First-principles data

Crystal, Symmetry, Functional, Bulk modulus K [GPa]
LuZnPO, R-3m, r²SCAN+rVV10, 117
ScZr4NbN6, C2/m, DFT (PBEsol), 270
Zr2NbAl, Cmcm, DFT (r2SCAN), 118
SbAs, P63mc, r²SCAN+D4, 30
Ag2InGaTe4, I-4, r²SCAN+rVV10, 47
Mg7VO8, Fm-3m, r²SCAN+U, 169
LiGe, P4/mmm, DFT (r2SCAN), 53
ZnBeS2, Pmc21, DFT (r2SCAN), 87
BaLa2Mn4As4O2, I4/mmm, DFT (r2SCAN), 63
SrGeN2, P21/c, DFT (r2SCAN), 99
InSnBi, P63/mmc, r²SCAN+rVV10, 48
BaCu2O4, Cmmm, DFT (r2SCAN), 69
Rb4Pt, Cmcm, r²SCAN+rVV10, 5
CuZnTiO4, Imma, r²SCAN+U, 173
Co2Ga2GeO8, C2/m, r²SCAN+U, 178
La2(SeO3)3, Cc, DFT (r2SCAN), 57
Ba6PdTi2O11, Immm, r²SCAN+rVV10, 116
YSiI, P-3m1, DFT (r2SCAN), 23
ordered AgCd0.75Zn0.25, P4/mmm, DFT (r2SCAN), 91
TiNbC2, R-3m, DFT (r2SCAN), 287
Zr3TiTa16N24, P312, DFT (r2SCAN), 295
Na2VHO2, C2/m, r²SCAN+U, 84
Ca3Mn2W2O12, P1, r²SCAN+U, 143
LiGaGe2Si5As2, P1, r²SCAN+rVV10, 67
CaLu3AlSiO9, P21/c, DFT (r2SCAN), 139
Pb5Bi4Sn2Te13, P-1, DFT (r2SCAN), 28
Ni11O12, P-3m1, DFT (r2SCAN), 204
Cs4Al3Ti4BO16, I-42m, DFT (r2SCAN), 102
NaLi3Cu2Sn2, R3m, DFT (r2SCAN), 50
Ca2TeIBr, R3m, r²SCAN+rVV10, 20
CdGa2GeAs4, I-42m, r²SCAN+rVV10, 69
SrCaTa3NbSi8O28, P1, DFT (r2SCAN), 83